Computed values

native copper oxide, modeled as Cu2O(100) with 5.6 bridging OH groups per nm², versus amorphous HfO2 with 6.7 OH groups per nm², initial uptake of tetrakis(dimethylamido)hafnium after the inhibitor butylphosphonic acid (100 Pa; a full layer wherever it stays), precursor supplied at 10 Pa | transition-state theory on optB88-vdW//r2SCAN+rVV10 (no better than guessing on published processes) (remark: r2SCAN+rVV10 missed its lab check on sticking probabilities; first steps on ideal surfaces, not a film's selectivity; one patch of a glass that a learned potential made; this approach missed its lab check on selectivity; uptake on HfO2 is rough; uptake on oxidised Cu may be too low) | log₁₀ of the uptake-rate ratio of oxidized Cu to HfO2 at 150 °C -63.7 | log₁₀ of the uptake-rate ratio of oxidized Cu to HfO2 at 250 °C -51.1 | log₁₀ of the uptake-rate ratio of oxidized Cu to HfO2 at 350 °C -42.5